Calculated properties

[r2SCAN+U] Cu2WReO6 (space group R-3): E_form = -1.45 eV atom⁻¹